First-principles data

* Rb6GeBr8 (R-3): r2SCAN+rVV10 average atomic basin volume of rubidium from Bader analysis 28.2 Å^3, average atomic basin volume of germanium from Bader analysis 18.1 Å^3, average atomic basin volume of bromine from Bader analysis 41.9 Å^3
* Prussian blue analogue CsMnCr(CN)6: DFT-r2SCAN average atomic basin volume of cesium from Bader analysis 42.5 Å^3, average atomic basin volume of manganese from Bader analysis 9.8 Å^3, average atomic basin volume of chromium from Bader analysis 8.2 Å^3, average atomic basin volume of carbon from Bader analysis 12.6 Å^3, average atomic basin volume of nitrogen from Bader analysis 21.4 Å^3
* ScTiCu4ZnGa (P4/mmm): DFT-r2SCAN average atomic basin volume of scandium from Bader analysis 10.3 Å^3, average atomic basin volume of titanium from Bader analysis 10.2 Å^3, average atomic basin volume of copper from Bader analysis 15.0 Å^3, average atomic basin volume of zinc from Bader analysis 14.8 Å^3, average atomic basin volume of gallium from Bader analysis 14.7 Å^3
* silver copper chloride Ag6CuCl8 (P-1): r2SCAN+U+rVV10 average atomic basin volume of silver from Bader analysis 19.1 Å^3, average atomic basin volume of copper from Bader analysis 11.4 Å^3, average atomic basin volume of chlorine from Bader analysis 25.0 Å^3
* CsRbSiOSeS (C2/m): r2SCAN+rVV10 average atomic basin volume of cesium from Bader analysis 39.0 Å^3, average atomic basin volume of rubidium from Bader analysis 30.6 Å^3, average atomic basin volume of silicon from Bader analysis 5.0 Å^3, average atomic basin volume of oxygen from Bader analysis 19.3 Å^3, average atomic basin volume of selenium from Bader analysis 46.1 Å^3, average atomic basin volume of sulfur from Bader analysis 37.9 Å^3
* La4MgZn5 intermetallic (P4/mmm): DFT-r2SCAN average atomic basin volume of lanthanum from Bader analysis 25.5 Å^3, average atomic basin volume of magnesium from Bader analysis 8.5 Å^3, average atomic basin volume of zinc from Bader analysis 27.5 Å^3
* CaNi2Sn intermetallic (P63/mmc): DFT-r2SCAN average atomic basin volume of calcium from Bader analysis 15.0 Å^3, average atomic basin volume of nickel from Bader analysis 18.6 Å^3, average atomic basin volume of tin from Bader analysis 26.6 Å^3
* LaGeSi (Immm): DFT-r2SCAN average atomic basin volume of lanthanum from Bader analysis 23.1 Å^3, average atomic basin volume of germanium from Bader analysis 24.6 Å^3, average atomic basin volume of silicon from Bader analysis 21.6 Å^3
* CuZnSnO4 (Imma): r2SCAN+U average atomic basin volume of copper from Bader analysis 9.2 Å^3, average atomic basin volume of zinc from Bader analysis 11.1 Å^3, average atomic basin volume of tin from Bader analysis 9.7 Å^3, average atomic basin volume of oxygen from Bader analysis 12.7 Å^3
* cesium gold fluoride Cs2AuF (Pnma): r2SCAN+rVV10 average atomic basin volume of cesium from Bader analysis 36.2 Å^3, average atomic basin volume of gold from Bader analysis 48.1 Å^3, average atomic basin volume of fluorine from Bader analysis 16.3 Å^3
* magnesium zinc tantalum nitride Mg4ZnTa3N8 (R-3m): DFT-r2SCAN average atomic basin volume of magnesium from Bader analysis 4.7 Å^3, average atomic basin volume of zinc from Bader analysis 8.7 Å^3, average atomic basin volume of tantalum from Bader analysis 9.8 Å^3, average atomic basin volume of nitrogen from Bader analysis 13.7 Å^3
* rocksalt manganese telluride: r2SCAN+rVV10 average atomic basin volume of manganese from Bader analysis 13.8 Å^3, average atomic basin volume of tellurium from Bader analysis 34.8 Å^3
* TaWIr2 (Pmma): DFT-r2SCAN average atomic basin volume of tantalum from Bader analysis 12.4 Å^3, average atomic basin volume of tungsten from Bader analysis 13.5 Å^3, average atomic basin volume of iridium from Bader analysis 17.8 Å^3
* YZn2Sn intermetallic (P4/mmm): DFT-r2SCAN average atomic basin volume of yttrium from Bader analysis 15.8 Å^3, average atomic basin volume of zinc from Bader analysis 19.4 Å^3, average atomic basin volume of tin from Bader analysis 27.3 Å^3
* MgTi2O5 (magnesium dititanate) (C2/c): DFT-r2SCAN average atomic basin volume of magnesium from Bader analysis 4.6 Å^3, average atomic basin volume of titanium from Bader analysis 7.0 Å^3, average atomic basin volume of oxygen from Bader analysis 13.1 Å^3
* CsAgCu2Br4 (I222): r2SCAN+rVV10 average atomic basin volume of cesium from Bader analysis 36.3 Å^3, average atomic basin volume of silver from Bader analysis 23.5 Å^3, average atomic basin volume of copper from Bader analysis 18.6 Å^3, average atomic basin volume of bromine from Bader analysis 35.7 Å^3
* CaPd4Zn8 (I4/mmm): DFT-r2SCAN average atomic basin volume of calcium from Bader analysis 13.5 Å^3, average atomic basin volume of palladium from Bader analysis 18.7 Å^3, average atomic basin volume of zinc from Bader analysis 14.6 Å^3
* Ca2La2Co intermetallic (P4/mmm): DFT-r2SCAN average atomic basin volume of calcium from Bader analysis 27.3 Å^3, average atomic basin volume of lanthanum from Bader analysis 40.8 Å^3, average atomic basin volume of cobalt from Bader analysis 35.3 Å^3
* Sc2IrZn intermetallic (P4/mmm): DFT-r2SCAN average atomic basin volume of scandium from Bader analysis 10.6 Å^3, average atomic basin volume of iridium from Bader analysis 27.7 Å^3, average atomic basin volume of zinc from Bader analysis 20.2 Å^3
* La3Cu2Ga intermetallic (Cmmm): DFT-r2SCAN average atomic basin volume of lanthanum from Bader analysis 24.4 Å^3, average atomic basin volume of copper from Bader analysis 24.9 Å^3, average atomic basin volume of gallium from Bader analysis 27.7 Å^3
* Yb3Ga4Ge6 (C2/m): DFT-r2SCAN average atomic basin volume of ytterbium from Bader analysis 17.2 Å^3, average atomic basin volume of gallium from Bader analysis 18.6 Å^3, average atomic basin volume of germanium from Bader analysis 24.0 Å^3
* BaAu2Te2 (Pnma): r2SCAN+rVV10 average atomic basin volume of barium from Bader analysis 27.4 Å^3, average atomic basin volume of gold from Bader analysis 25.8 Å^3, average atomic basin volume of tellurium from Bader analysis 32.6 Å^3
* LaY5Mg6 (Cmmm): DFT-r2SCAN average atomic basin volume of lanthanum from Bader analysis 32.0 Å^3, average atomic basin volume of yttrium from Bader analysis 24.2 Å^3, average atomic basin volume of magnesium from Bader analysis 31.2 Å^3
* Cu2Ga2Se7Cl8 (C2/c): r2SCAN+rVV10 average atomic basin volume of copper from Bader analysis 14.2 Å^3, average atomic basin volume of gallium from Bader analysis 10.8 Å^3, average atomic basin volume of selenium from Bader analysis 28.4 Å^3, average atomic basin volume of chlorine from Bader analysis 31.7 Å^3